First-principles data

When cubic Na2Te (Fm-3m) (uniaxial strain ∥ [111]: +2.4%) is calculated with HSE06@PBE, the computed band gap is 2.65 eV.
When orthorhombic HfZrN2 (Pmma) ((010)-plane biaxial strain: -2.4%) is calculated with r²SCAN, the longest distance from Zr to its first shell of neighbours is 2.265 Å and the strain normal to the (010) plane is 1.399 %.
We ran PBE on rhombohedral PdAuAgPb (R-3m) (under 5 GPa pressure) and found that its lattice constant a is 4.715 Å, its lattice constant c is 23.16 Å, its density is 13.82 g/cm³ and its mean distance to the nearest neighbour is 2.873 Å.
We ran PBE+U on rhombohedral La2PbHfO6 (R-3) and found that its elastic Debye temperature is 312.9 K.